Compound  Symmetry  System  Functional  Remark  Isotropic HFCC of ²⁹Si [MHz]  A_dip(²⁹Si) (A∥ = A_iso + 2A_dip) [MHz]
diamond cubic Si  Fd-3m  Pt on Si's site next to Zn on Si's site, charge -1, spin 1/2, about Cs symmetry, nucleus: Si with 1 Pt at 2.34 Å and 3 Si at 2.35 to 2.36 Å, 2.34 Å from the atom with the most spin  HSE  sensitive to the k-mesh; rough, as it's sensitive to the k-mesh; the isotropic part lacks core polarization  -101  -21.8
4H-CSi  #186  platinum atom occupying a silicon lattice site (PtSi), 4H polytype, charge -1, spin 3/2, on the hexagonal site of Si, about C3v symmetry, nucleus: Si with 4 C at 1.87 to 1.89 Å, 6.19 Å from the atom with the most spin, mean of 3 alike  DD-PBE0 on HSE06 geometries  the isotropic part lacks core polarization  -2.44  -0.18